compound & system & method & remark & result \\
\hline
an O dangling bond (backed by one Al) near the interface of amorphous Al2O3 on monolayer MoS2 & 0.3 Å into the amorphous Al2O3 from interface 2 & HISS & one site in one model; a nearby site is lower; a lower state of another sort isn't counted; includes a wider rearrangement of the stack; not converged with the cell's size; the same calculation in HSE06 missed its lab check & E_t − E_V (+1/-1, ML MoS₂) 1.67 eV \\
Cl on S's site near the interface of amorphous HfO2 on monolayer MoS2 & 1.3 Å into the monolayer MoS2 from interface 1 & HISS & one site in one model; includes a wider rearrangement of the stack; a broken-symmetry spin state; its depth differs with its charge; the same calculation in HSE06 missed its lab check & E_t − E_V (+1/-2, ML MoS₂) 1.68 eV; E_t − E_V (0/-2, ML MoS₂) 1.75 eV; E_t − E_V (-2/-3, ML MoS₂) 1.92 eV \\
V_S defect in the vicinity of the interface between hBN and the MoS₂ monolayer & 1.5 Å into the monolayer MoS2 from interface 2, at a site bonded to 3 Mo & HSE06+D3(BJ) & one site in one model; one charge is only metastable; not converged with the cell's size; a broken-symmetry spin state; this method missed its lab check & E_t − E_V (-1/-2, ML MoS₂) 2.20 eV; transition level below conduction band of monolayer MoS2 (-1/-2) -0.08 eV; transition level above valence band of h-BN (-1/-2) 2.60 eV; transition level below conduction band of h-BN (-1/-2) 2.92 eV \\
S vacancy with added 2 F near the interface of amorphous SiO2 on monolayer MoS2 & 1.5 Å into the monolayer MoS2 from interface 1 & TASK & one site in one model; a nearby site is lower; a lower state of another sort isn't counted; the defect moves or rebonds away from this site; includes a wider rearrangement of the stack; the same calculation in HSE06 missed its lab check & E_t − E_V (0/-1, ML MoS₂) 1.05 eV \\